DFT results

orthorhombic perovskite calcium zirconate / PBE0 / magnetization M: 0.00 μB/atom
Sr₂Au₃Zn₂ (Cmcm, No. 63) / revTPSS / magnetization M: 0.00 μB/atom
Pr₂BiN (P4/nmm, No. 129) / r²SCAN+rVV10 (remark: 4f moments left out) / magnetization M: 0.00 μB/atom
Sn₂Si₂O₇ (P1̄, No. 2) / r²SCAN+rVV10 / magnetization M: 0.00 μB/atom